First-principles data

Crystal & Symmetry & Case & Theory & Result \\
\hline
Cr2WMoN4 & P3m1 & - & PW91 & D(E) averaged from about 0.2 eV below to about 0.2 eV above EF 0.574 states/eV per atom \\
HfGeO4 & P-4m2 & - & PBE & lattice constant a 3.454 Å; c lattice constant 5.458 Å; crystallographic density Dx 8.038 g/cm3; average nearest-neighbor distance ⟨dNN⟩ 1.954 Å \\
WSTe & R3m & +1% biaxial strain in the (0001) plane & r2SCAN+rVV10 & elastic strain energy 2.851 meV/atom; mean in-plane stress (negative in compression) 2.133 GPa \\
vanadium tantalum niobium oxide V2TaNbO8 & Imm2 & - & PET-OMat-S (machine-learned potential) & atomic volume 11.6 Å³ per atom \\
chromium gallium boride Cr3GaB4 & Pmmm & - & r²SCAN & atomic volume 8.6 Å³ per atom \\
tungsten rhenium sulfide WReS4 & P-6m2 & at 6 GPa & rSCAN & D(E) averaged from about 0.2 eV below to about 0.2 eV above EF 0.427 states/eV per atom; spin polarisation in the vicinity of the Fermi level 24.40 %; maximum site-projected spin moment 0.435 μB \\
AlWMoNi intermetallic & F-43m & - & MACE-MPA-0 (machine-learned potential) & atomic volume 14.1 Å³ per atom \\
Ge3Si3N8 & C2 & +0.75% biaxial strain in the (010) plane & PBE & atomic volume 10.8 Å³ per atom \\
barium titanium oxide BaTiO2 & R3m & - & SevenNet-0 (machine-learned potential) & formation energy from the elements -2.29 eV/atom \\
barium strontium iridium oxide BaSrIrO4 & I4mm & +0.8% biaxial strain in the (001) plane & PBEsol & atomic volume 14.5 Å³ per atom \\
TiWCo4 intermetallic & F-43m & - & EAM (force field) & atomic volume 12.9 Å³ per atom \\
SnGeSe2 & P4mm & - & LDA & calculated bandgap energy 0.00 eV \\